Simulation summary

crystal	space group	theory	result
Al2 Pd5 Zn1	I4/mmm, No. 139	r2SCAN	Pd 4d orbital occupancy per atom 9.4; DOS-weighted average of E − E$_F$ over occupied Pd 4d states -3.35 eV; Zn 3d orbital occupancy per atom 10; DOS-weighted average of E − E$_F$ over occupied Zn 3d states -7.26 eV; Al 3p orbital occupancy per atom 2.2; DOS-weighted average of E − E$_F$ over occupied Al 3p states -4.43 eV
ScMgPd	I4mm	r2SCAN	Sc 3d orbital occupancy per atom 1.9; DOS-weighted average of E − E$_F$ over occupied Sc 3d states -1.96 eV; Pd 4d orbital occupancy per atom 9.4; DOS-weighted average of E − E$_F$ over occupied Pd 4d states -3.59 eV
Ge2 In6 Pd1	P-62m, No. 189	r2SCAN	Ge 4s orbital occupancy per atom 1.5; DOS-weighted average of E − E$_F$ over occupied Ge 4s states -8.01 eV; Ge 4p orbital occupancy per atom 2.7; DOS-weighted average of E − E$_F$ over occupied Ge 4p states -3.12 eV
Ga1 Ir1 Pd1 Sn1 Sr1	P4/nmm, No. 129	r2SCAN	Ir 5d orbital occupancy per atom 8.3; DOS-weighted average of E − E$_F$ over occupied Ir 5d states -2.43 eV; Pd 4d orbital occupancy per atom 9.4; DOS-weighted average of E − E$_F$ over occupied Pd 4d states -3.25 eV; Ga 4s orbital occupancy per atom 1.3; DOS-weighted average of E − E$_F$ over occupied Ga 4s states -6.75 eV
As1 Br1 F10	P-1, No. 2	r²SCAN+rVV10	F 2p orbital occupancy per atom 5.4; centre of gravity of the occupied F 2p states with respect to the top of the valence band -2.25 eV
Ba1 Br4 Cs1 Na1	P2$_1$/m, No. 11	r²SCAN+rVV10	Cs 5p orbital occupancy per atom 6.0; centre of gravity of the occupied Cs 5p states with respect to the top of the valence band -6.78 eV; Ba 5p orbital occupancy per atom 6.0; centre of gravity of the occupied Ba 5p states with respect to the top of the valence band -11.38 eV; Br 4p orbital occupancy per atom 5.8; centre of gravity of the occupied Br 4p states with respect to the top of the valence band -1.06 eV
Mn2 Rh1	Cmcm, No. 63	r2SCAN	Mn 3d orbital occupancy per atom 5.5; DOS-weighted average of E − E$_F$ over occupied Mn 3d states -3.24 eV; Rh 4d orbital occupancy per atom 8.5; DOS-weighted average of E − E$_F$ over occupied Rh 4d states -2.67 eV
Cl1 O3 Re1	P2$_1$/c, No. 14	r²SCAN+rVV10	Re 5d orbital occupancy per atom 4.0; centre of gravity of the occupied Re 5d states with respect to the top of the valence band -4.03 eV; O 2p orbital occupancy per atom 4.6; centre of gravity of the occupied O 2p states with respect to the top of the valence band -2.02 eV; Cl 3p orbital occupancy per atom 5.2; centre of gravity of the occupied Cl 3p states with respect to the top of the valence band -1.61 eV
CsCl-type LiPb	-	r2SCAN	Pb 6s orbital occupancy per atom 1.7; DOS-weighted average of E − E$_F$ over occupied Pb 6s states -8.46 eV; Pb 6p orbital occupancy per atom 2.9; DOS-weighted average of E − E$_F$ over occupied Pb 6p states -2.13 eV
Sr2Mg2Cu	C2/c	r2SCAN	Cu 3d orbital occupancy per atom 9.9; DOS-weighted average of E − E$_F$ over occupied Cu 3d states -2.77 eV
In1 Zn3 Zr5	P6$_3$/mcm, No. 193	r2SCAN	In 5p orbital occupancy per atom 2.6; DOS-weighted average of E − E$_F$ over occupied In 5p states -3.07 eV
Ga2 Ge2 Sc5	Cmce, No. 64	r2SCAN	Sc 3d orbital occupancy per atom 1.8; DOS-weighted average of E − E$_F$ over occupied Sc 3d states -1.47 eV; Ga 4s orbital occupancy per atom 1.2; DOS-weighted average of E − E$_F$ over occupied Ga 4s states -6.29 eV; Ga 4p orbital occupancy per atom 2.7; DOS-weighted average of E − E$_F$ over occupied Ga 4p states -1.78 eV
Cl6 Cs1 Sb1 Sr1	P312, No. 149	r²SCAN+rVV10	Cs 5p orbital occupancy per atom 6.0; centre of gravity of the occupied Cs 5p states with respect to the top of the valence band -6.68 eV; Sb 5s orbital occupancy per atom 2.0; centre of gravity of the occupied Sb 5s states with respect to the top of the valence band -6.82 eV; Sb 5p orbital occupancy per atom 1.9; Cl 3p orbital occupancy per atom 5.6
Ni5 Si3 U1	Pnma, No. 62	r2SCAN	Si 3p orbital occupancy per atom 3.0; DOS-weighted average of E − E$_F$ over occupied Si 3p states -4.14 eV
As1 Ca2 N1 Sr1	P4/mmm, No. 123	r2SCAN	As 4s orbital occupancy per atom 1.8; centre of gravity of the occupied As 4s states with respect to the top of the valence band -9.83 eV; As 4p orbital occupancy per atom 4.9; centre of gravity of the occupied As 4p states with respect to the top of the valence band -1.80 eV; N 2p orbital occupancy per atom 4.9; centre of gravity of the occupied N 2p states with respect to the top of the valence band -1.60 eV
Co1 Pd1 Pt1	Cmcm, No. 63	r2SCAN	Co 3d orbital occupancy per atom 7.6; DOS-weighted average of E − E$_F$ over occupied Co 3d states -3.15 eV; Pd 4d orbital occupancy per atom 9.3; DOS-weighted average of E − E$_F$ over occupied Pd 4d states -2.76 eV; Pt 5d orbital occupancy per atom 9.0; DOS-weighted average of E − E$_F$ over occupied Pt 5d states -3.61 eV
YAlTiO5	Pbam	r2SCAN	O 2p orbital occupancy per atom 5.0; centre of gravity of the occupied O 2p states with respect to the top of the valence band -2.14 eV
CaAuGa	P-6m2	r2SCAN	Au 5d orbital occupancy per atom 9.7; DOS-weighted average of E − E$_F$ over occupied Au 5d states -4.81 eV; Ga 4s orbital occupancy per atom 1.5; DOS-weighted average of E − E$_F$ over occupied Ga 4s states -6.20 eV; Ga 4p orbital occupancy per atom 2.8; DOS-weighted average of E − E$_F$ over occupied Ga 4p states -2.21 eV
TiVPd14	P4/mmm	r2SCAN	Ti 3d orbital occupancy per atom 2.6; DOS-weighted average of E − E$_F$ over occupied Ti 3d states -2.67 eV; V 3d orbital occupancy per atom 3.6; DOS-weighted average of E − E$_F$ over occupied V 3d states -2.06 eV; Pd 4d orbital occupancy per atom 9.3; DOS-weighted average of E − E$_F$ over occupied Pd 4d states -2.77 eV
Ba3 Cu2 Rb2 S10 Sb2	C2/m, No. 12	r²SCAN+rVV10	Sb 5s orbital occupancy per atom 1.7; centre of gravity of the occupied Sb 5s states with respect to the top of the valence band -9.19 eV; Sb 5p orbital occupancy per atom 2.7; S 3p orbital occupancy per atom 4.9; centre of gravity of the occupied S 3p states with respect to the top of the valence band -2.91 eV
C9H16N2O3	P-1	r²SCAN+rVV10	C 2p orbital occupancy per atom 2.8; centre of gravity of the occupied C 2p states with respect to the top of the valence band -5.30 eV; H 1s orbital occupancy per atom 0.6; centre of gravity of the occupied H 1s states with respect to the top of the valence band -5.46 eV; O 2p orbital occupancy per atom 4.8; centre of gravity of the occupied O 2p states with respect to the top of the valence band -3.09 eV
Au1 Co1 La6 Rh2	R3, No. 146	r2SCAN	Rh 4d orbital occupancy per atom 8.3; DOS-weighted average of E − E$_F$ over occupied Rh 4d states -2.65 eV; Au 5d orbital occupancy per atom 9.5; DOS-weighted average of E − E$_F$ over occupied Au 5d states -5.33 eV
Br5 Ca4 Sb1	C2/m, No. 12	r²SCAN+rVV10	Sb 5s orbital occupancy per atom 1.7; centre of gravity of the occupied Sb 5s states with respect to the top of the valence band -8.27 eV; Sb 5p orbital occupancy per atom 5.1; centre of gravity of the occupied Sb 5p states with respect to the top of the valence band -1.16 eV; Br 4p orbital occupancy per atom 5.7; centre of gravity of the occupied Br 4p states with respect to the top of the valence band -4.24 eV
Cu2 Pd3 Zn1	P4/mmm, No. 123	r2SCAN	Pd 4d orbital occupancy per atom 9.5; DOS-weighted average of E − E$_F$ over occupied Pd 4d states -2.84 eV; Cu 3d orbital occupancy per atom 9.8; DOS-weighted average of E − E$_F$ over occupied Cu 3d states -2.08 eV; Zn 3d orbital occupancy per atom 10; DOS-weighted average of E − E$_F$ over occupied Zn 3d states -7.26 eV